Computed values

Formula  System  Method  Remark  Ga 2p3/2 core-level binding energy (CLBE, from the surface's pre-adsorption vacuum level, aligned to one measured peak) [eV]
a-InGaZnO4 functionalized with OH at 6.9 groups/nm²  surface Ga atom (bonded to 4 O, and to N of the adsorbate; 2.3 Å below the adsorbate-free surface's top heavy atom) beside intact adsorbed NH3, coverage 0.86 per nm²  r2SCAN ΔSCF on r2SCAN+rVV10 geometries  its lab check passed, but had no case like this; one small patch, and a learned potential made the glass; the surface is metastable, as it has a lower form; its calibration, in a metal, may not carry over  1122.23